Calculated properties

Compound  Symmetry  Functional  Result
Ca3Ir2Zn9  Immm, No. 71  DFT (r2SCAN)  density of states at the Fermi level with spin-orbit coupling 0.44 per eV per atom; cohesive energy including spin-orbit coupling 2.64 eV/atom
CeReH9  P63/mmc, No. 194  DFT (r2SCAN)  ⟨q_Bader⟩(Ce) 1.82 e; ⟨q_Bader⟩(Re) 1.19 e; ⟨q_Bader⟩(H) -0.33 e